First-principles data

| crystal | case | method | remark | minimum energy thermochemically required for the reaction at 0 K [eV] |
|---|---|---|---|---|
| gas-phase dissociative electron attachment e⁻ + GaMe2(NH3) → GaMe2⁻ + NH3 | - | ωB97M-V//ωB97X-D3(BJ) | not checked against measurements | -0.45 |
| dissociative ionization of gaseous ZrOI2 into ZrOI + I⁺ + 2 e⁻ by electron impact | - | CCSD(T)//ωB97X-D3(BJ) | not checked against measurements; includes a large, rough spin-orbit shift | 13.89 |
| ion-pair production in the gas phase (e + GaH3(AsH3) → GaH2(AsH3)⁺ + H⁻ + e) | - | r²SCAN-D4//ωB97X-D3(BJ) | not checked against measurements | 8.74 |
| the gas-phase dissociative ionization e⁻ + LuI3 → LuI2 + I⁺ + 2 e⁻ | - | CCSD(T)//ωB97X-D3(BJ) | not checked against measurements; includes a large, rough spin-orbit shift | 13.97 |
| dissociative ionization of gaseous CHClBr2 into CClBr2 + H⁺ + 2 e⁻ by electron impact | - | ωB97M-V//ωB97X-D3(BJ) | - | 17.42 |
| gas-phase dissociative electron attachment e⁻ + TaF5(NCMe) → TaF4(NCMe)⁻ + F | NCMe: acetonitrile | B2GP-PLYP-D3(BJ)//ωB97X-D3(BJ) | not checked against measurements | 4.35 |
| electron-induced heterolytic cleavage of gas-phase BaBr into the Ba cation and the Br anion | - | PBE0-D3(BJ)//ωB97X-D3(BJ) | not checked against measurements | 6.04 |
| Br-atom loss on electron ionization of gaseous SnBrI (products: SnI⁺ + Br + 2 e⁻) | - | r²SCAN-D4//ωB97X-D3(BJ) | not checked against measurements | 10.41 |
| gas-phase dissociative ionization e⁻ + AlF3(OMe2) → AlF2(OMe2)⁺ + F + 2 e⁻ | - | r²SCAN-D4//ωB97X-D3(BJ) | not checked against measurements | 13.14 |
| dissociative ionization of gaseous Mo(O)H2 into MoH2 + O⁺ + 2 e⁻ by electron impact | - | PBE0-D3(BJ)//ωB97X-D3(BJ) | not checked against measurements | 19.99 |
| the gas-phase dissociative electron attachment e⁻ + SiI(NMe2)3 → Si(NMe2)3⁻ + I | - | PBE0-D3(BJ)//ωB97X-D3(BJ) | not checked against measurements | 2.66 |
| dissociative electron ionisation of isolated Cu(C2H4) (products: Cu, C2H4⁺, 2 e⁻) | - | r²SCAN-D4//ωB97X-D3(BJ) | not checked against measurements | 10.62 |
| ionizing electron–ZrF(OH) collision in the gas phase that yields the ZrF cation, a neutral OH fragment and 2 free electrons | - | PBE0-D3(BJ)//ωB97X-D3(BJ) | not checked against measurements; a ground state's spin is unsure | 12.16 |
| the gas-phase ion-pair formation e⁻ + PEt3 → PEt2⁻ + C2H5⁺ + e⁻ | - | CCSD(T)//ωB97X-D3(BJ) | not checked against measurements | 10.30 |
| gas-phase dissociative ionization e⁻ + IrCp(OH2) → Ir(OH2)⁺ + Cp + 2 e⁻ | - | ωB97M-V//ωB97X-D3(BJ) | not checked against measurements; includes a large, rough spin-orbit shift; a ground state's spin is unsure | 10.52 |
| dissociative attachment process e + SiFI2 → I + SiFI⁻ in the gas phase | - | r²SCAN-D4//ωB97X-D3(BJ) | not checked against measurements | 0.39 |
| dissociative ionization of gaseous POBr2 into POBr + Br⁺ + 2 e⁻ by electron impact | - | CCSD(T)//ωB97X-D3(BJ) | not checked against measurements | 12.65 |
| gas-phase dissociative ionization e⁻ + AlCl(OSiMe3) → Al(OSiMe3)⁺ + Cl + 2 e⁻ | - | B2GP-PLYP-D3(BJ)//ωB97X-D3(BJ) | not checked against measurements | 11.44 |
| gas-phase ion-pair formation e⁻ + AlMe(O2CH) → Al(O2CH)⁺ + CH3⁻ + e⁻ | - | PBE0-D3(BJ)//ωB97X-D3(BJ) | not checked against measurements | 10.21 |
| the gas-phase ion-pair formation e⁻ + W(OH)4 → W(OH)3⁺ + OH⁻ + e⁻ | - | CCSD(T)//ωB97X-D3(BJ) | not checked against measurements | 8.94 |
| the gas-phase dissociative ionization e⁻ + PH2F → PH2 + F⁺ + 2 e⁻ | - | r²SCAN-D4//ωB97X-D3(BJ) | not checked against measurements | 22.13 |
| the gas-phase dissociative ionization e⁻ + Ge(NCO)4 → Ge(NCO)3⁺ + NCO + 2 e⁻ | - | ωB97M-V//ωB97X-D3(BJ) | not checked against measurements | 12.14 |
| the gas-phase dissociative ionization e⁻ + Ir(CO)(NO) → Ir(NO)⁺ + CO + 2 e⁻ | - | r²SCAN-D4//ωB97X-D3(BJ) | not checked against measurements; includes a large, rough spin-orbit shift | 11.22 |
| gas-phase dissociative electron attachment e⁻ + CH2tBu → CH3C(CH)(CH3)2⁻ + H | parent molecule: neopentyl radical | ωB97M-V//ωB97X-D3(BJ) | not checked against measurements | 3.94 |